Computed values

When AcBaN4NbOZr (P4mm, no. 99) is calculated with DFT-r2SCAN, the ΔHf is -1.68 eV per atom.
When Sb2Sn3Te6 (R-3m, no. 166) is calculated with HSE06 with spin-orbit coupling, the SOC-included electronic gap at the HSE06 level is 0.12 eV and the signed inversion gap at the HSE06 level (positive if normal, negative if inverted) is 0.12 eV.
When NbS8TaW2 (Pmm2, no. 25) is calculated with r2SCAN+D4, the bulk modulus B0 is 54 GPa.
When Ga2GeSb (R3m, no. 160) (treated as non-magnetic) is calculated with r2SCAN+rVV10, the mass density is 5.50 g cm⁻³, the E_coh is 3.26 eV per atom and the density of states at the Fermi level is 0.118 per eV per atom.
We ran DFT-r2SCAN on BaGeTe4Tl2 (P-421c, no. 114) and found that its mass density is 6.54 g cm⁻³, its E_hull (compound itself excluded from the hull) is 14 meV atom⁻¹ and its E_coh is 3.11 eV per atom.
We ran DFT-r2SCAN on HfTi2(21-31) (P6/mmm, no. 191) and found that its surface energy σ is 2.18 J/m^2.
When Tl3FeI5 (Pma2) is calculated with r2SCAN+U+rVV10, the magnetic moment per atom is 0.00 Bohr magnetons per atom.
When BaIn2Ge6As2 (P63/mmc) is calculated with DFT-r2SCAN, the ΔHf is -0.33 eV per atom.